Computed values

Task: estimate the PBEsol result for NiRuSi₂(100) surface in Pmn2₁, No. 31 (4.5 Å thin film).
Answer: specific surface energy 2.32 J m⁻²

Q: What does PET-OMat-S (machine-learned potential) give for Ta2CrWN4 in Pm?
A: The mixing enthalpy with respect to P6̄m2 TaWN₂ and P6̄m2 TaCrN₂ is -19.73 meV atom⁻¹.

Task: estimate the PBEsol result for SnInAgCu(112̄0) surface in P3m1, No. 156 (8.5 Å thin film).
Answer: vacuum work function 4.30 eV

Q: What does PET-OMAD-S (machine-learned potential) give for Sn3Ge6Se4S2Te3 in Cm?
A: The bulk modulus B0 is 40 GPa.

Task: estimate the PBEsol result for Si(C)× (next to 1 Si and 3 Ti) in TiSiC₂ in R3m, No. 160 (-1% biaxial strain in the (0001) plane of the ordered structure, 64-atom supercell).
Answer: mean outward relaxation of the nearest neighbours around the defect 0.356 Å and maximum atomic displacement in the host lattice 0.397 Å

Q: What does SevenNet-l3i5 (machine-learned potential) give for YNbO₄ (yttrium orthoniobate) in P2₁, No. 4 (remark: without LO-TO splitting)?
A: The highest Γ-point phonon frequency is 726 cm-1.
Experiment gives YNbO4 (M fergusonite (monoclinic), C2/c) a highest zone-centre phonon of 815 cm⁻¹ (powder, Raman-active modes only, Raman spectroscopy).

Q: What does PBE+D3(BJ) give for a two-dimensional structure of ZrHf₂Se₆ in C2/m, No. 12 (layer count 2)?
A: The ⟨dNN⟩ is 2.672 Å, the thickness between the outermost atoms is 9.273 Å and the average layer spacing d_avg is 6.089 Å.

Q: What does PBEsol give for VNbCO in R3m, No. 160?
A: The N(E) within ~0.4 eV of EF is 0.453 states/eV per atom.